First-principles data

Compound, Symmetry, System, Theory, Remark, Result
Sr2CdO2Cl2, "C2/m, #12", -, HSEsol, without LO-TO splitting, highest-frequency Γ mode without LO–TO splitting 597 cm⁻¹
wurtsalt ZnZrN2, -, -, Boltzmann equation in r2SCAN, -, "fractional contribution of intermode tunnelling to κ_ph at room temperature from the phonon Boltzmann equation in r2SCAN 3.00 %; κ_L,max/κ_L,min at room temperature (r2SCAN, BTE) 1.12; lattice thermal conductivity along the least conductive direction at room temperature (BTE, r2SCAN) 7.39 W/m·K; mean relative phonon linewidth at room temperature (BTE, r2SCAN) 3.40 %; Tr(κ_L)/3 at room temperature from DFT (r2SCAN) and the Boltzmann transport equation 7.96 W/m·K; mean phonon thermal conductivity κ_ph at room temperature and 20 nm grain size calculated with the r2SCAN functional 3.93 W/m·K"
Mg3HgSe4, "P-43m, #215", -, "Meep, on r2SCAN+rVV10 with the gap of HSE06", -, zone efficiency of a planar lens at 532 nm 61.6 %
Ca2Ag5, "Ibam, #72", (112) face, DFT-r2SCAN, -, E_surf 0.8 J m-2
cubic BaFeO3, -, -, r2SCAN+U, -, calculated energy gap 0.0 eV
KCdScTe3, "Cmcm, #63", (010) face, r2SCAN+rVV10, -, E_surf 0.3 J m-2
MgTi4N5, "C2/m, #12", spin-orbit: if heavy, anisotropic Eliashberg theory in r2SCAN, -, "anisotropic Eliashberg T_c (r2SCAN, with any spin-orbit correction) 11.2 K"
V2SiC, P63/mmc, -, anisotropic Eliashberg theory in r2SCAN, -, "T_c (anisotropic Eliashberg, r2SCAN) 0.0 K"
Mg3HgO4, "Pmn2_1, #31", -, r2SCAN's bands fitted to HSE06's (with spin-orbit coupling), -, "energy gap E_g of the band structure used, at the HSE06+SOC level 2.54 eV"
KAuSe, Cmcm, -, DFT-HSE06, -, calculated minimum direct band gap 3.08 eV
LiYPtSn, "F-43m, #216", -, r2SCAN+rVV10, -, E_f -1.0 eV per atom
digold trisulfide, "Fdd2, #43", -, r2SCAN+rVV10, -, V/N 26 Å^3/atom